crystal  case  theory  remark  result
gas-phase dissociative ionization e⁻ + GeMe3(OMe) → GeMe2(OMe) + CH3⁺ + 2 e⁻  -  PBE0-D3(BJ)//ωB97X-D3(BJ)  not checked against measurements  thermochemical threshold energy at 0 K 13.30 eV
isolated system of one neutral neon atom and one neutral technetium atom  lowest-energy electronic solution found, head-on encounter, energy as E_CM  scalar-relativistic PBE0  not checked against measurements  distance of closest approach (at 1000 eV) 0.4762 Å; distance of closest approach (at 3000 eV) 0.3112 Å
O-site vacancy in 1:5 In:Zn amorphous oxide (cation atomic ratio)  average over 4 sites, each O site surrounded by 2 In + 2 Zn  HSE06  a learned potential made the glass; not checked against measurements  lowest single-hop barrier (charge +2, the vacancy moves) 0.48 eV
chlorine incorporated in place of oxygen in an amorphous In-Zn-O network (In-to-Zn ratio of 1 to 3)  site-averaged, Fermi level at the conduction band minimum (n-type limit), ½Cl₂ and ½O₂ references  HSE06 (relaxed in HSE06)  a learned potential made the glass; not checked against measurements; some sites trap no further electrons  formation energy (charge +1) 1.46 eV
isolated slab with 6 metal-atom layers built from bulk P21/c HfO₂ in the (-111) orientation  bare, doped with 1 Ta for Hf and 1 N for O per 44 Å² cell, dopants in the second cation layer  r2SCAN on r2SCAN+rVV10 geometries  not checked against measurements  solution energy (taking up monoclinic TaON and giving off monoclinic HfO2) 0.278 eV per Ta; change on doping in the vacuum-level step (face near the dopants minus far face) 0.14 eV
P42/nmc tetragonal HfO₂ containing 18.8% germanium on the metal sites  no applied stress, one SQS realization with cell contents Hf₂₆Ge₆O₆₄  r2SCAN+rVV10  not checked against measurements; the tetragonal cell is distorted, and is tetragonal only on average  theoretical band gap (counting any defect levels) 4.29 eV
InGaZnO₄ in the amorphous state  O atom (bonded to 1 In, 1 Ga and 2 Zn; 2.68 Å from the defect) at an O vacancy holding one H (charge -1; as H on metal; the missing O was bonded to 1 In and 2 Zn; nearest metals Zn at 1.9 Å, In at 2.2 Å, Zn at 2.4 Å, Ga at 3.0 Å and Zn at 3.5 Å)  r2SCAN  such values missed their lab check; a learned potential made the glass; metals trap two of the electrons, and in HSE06 such forms are almost never as stable as charge +1  quadrupole coupling C_Q of ¹⁷O -3.01 MHz; field-gradient asymmetry η 0.42
Cl impurity at the coincidence interface of (110)-oriented Mo and (0001)-oriented Ru  substituting on the most open Mo site, one solute atom per 1.05 nm², matched at 15:16 surface cells, rotated by 24.7°, Ru strained by 3% and 0.9%  r2SCAN  not checked against measurements; an idealized interface, with no sites tried inside the Ru  segregation energy from a substitutional site in bulk Mo (negative if bound) -1.21 eV
monoclinic HfO₂  Crᵢ migration, path: the lowest for long-range travel along one line, charge +3  HSE06  a rival form or path lies close; not checked against measurements  migration volume (positive if pressure raises the barrier) 8.0 Å³
180°-twisted (antiparallel) PtS₂ bilayer whose stacking slides from AbC AcB to AbC BaC  bottom-up stacking notation, uppercase anions  rev-vdW-DF2  not checked against measurements; sensitive to the choice of valence shells  energy of a shear domain wall (Frenkel-Kontorova model) 0.923 eV/nm; energy of a tensile domain wall (Frenkel-Kontorova model) 1.534 eV/nm; width of a tensile domain wall (Frenkel-Kontorova model) 4.94 nm
HfSiO₄ in the amorphous state  one H2 molecule, lowest-energy site in one cell, centered 2.73 Å from the nearest atom of the pristine glass, shortest contact H–O 2.54 Å  rev-vdW-DF2 on r2SCAN+rVV10 geometries  not checked against measurements; a learned potential made the glass  solution energy (from the free gas, negative if bound) -0.19 eV
splitting of the adsorbed aluminum acetylacetonate complex Al(acac)Cl₂ into surface-bound Al(acac)Cl and Cl species on CoAl(110) terminated by a mixed Al–Co plane  acac: acetylacetonate  harmonic transition-state theory on optB88-vdW//rev-vdW-DF2  the same calculation in rev-vdW-DF2 missed its lab check on barriers; the program warned about an electronic state; the saddle has no imaginary mode on a rigid slab  log10 of the backward rate constant in s⁻¹ (300 °C, per site at unit coverages) 8.3